O vacancy with added S near the amorphous SiO2/amorphous InGaZnO4 interface, a-InGaZnO4 side of interface 1, d = 0.8 Å
functional: HSE06 hybrid DFT
remark: one site in one model; the glass itself may hold the carrier; the passivant doesn't stay bonded at the defect; includes a wider rearrangement of the stack; an unsure charge correction; its depth differs with its charge; this method missed its lab check
+6/0 CTL referenced to the VBM of amorphous InGaZnO4: 2.21 eV

W_Ga point defect close to the interface of amorphous Al2O3 on amorphous InGaZnO4, at a depth of 0.6 Å in amorphous InGaZnO4 from interface 2, 5-fold coordinated by O
functional: TASK
remark: one site in one model; one charge is only metastable; the glass itself may hold the carrier; an unsure charge correction
+2/+1 CTL referenced to the VBM of amorphous InGaZnO4: 2.78 eV

an O vacancy with added Cl near the interface of amorphous HfO2 on amorphous InGaZnO4, 5.7 Å into the amorphous HfO2 from interface 1
functional: r2SCAN meta-GGA
remark: one site in one model; the passivant doesn't stay bonded at the defect; includes a wider rearrangement of the stack; its depth differs with its charge; the same calculation in HSE06 missed its lab check
+3/+1 CTL referenced to the VBM of amorphous InGaZnO4: 0.71 eV